First-principles data

Calculations on ZrRhPdAg in Pmmm with PBEsol yield a transverse wave speed c_T in a polycrystalline solid of 2.846 km s⁻¹ and a Debye temperature from elastic wave velocities of 376.5 K. With PBEsol, we obtain for AuSn2 in Pnnm a lowest zone-center optical phonon frequency (negative if imaginary) of 45.94 cm^-1.